Task: estimate the HSE06 hybrid DFT result for Br interstitial migration in 3C-silicon carbide (charge state +1) (remark: r2SCAN's barrier changed by -0.31 eV from the smaller supercell to the larger, so it may not be converged in the cell's size; In r2SCAN a form with the displaced host atom further from the guest, or the host further rearranged, lies up to 0.4 eV below the lowest compact form; this method missed its lab check).
Answer: Em (3D) 1.49 eV

Q: What does r2SCAN meta-GGA give for S interstitial migration in polar orthorhombic hafnia (Pca21) (charge state -2)?
A: The migration barrier along [0 0 1] is 1.16 eV, the upper-bound migration barrier for 2D percolation within the (0 1 0) plane is 1.42 eV and the upper bound on the 3D migration barrier is 2.47 eV.

Q: What does HSE06 hybrid DFT give for Zn interstitial migration in zinc-blende boron nitride (F-43m) (charge state +2)?
A: The Em (3D) is 1.67 eV.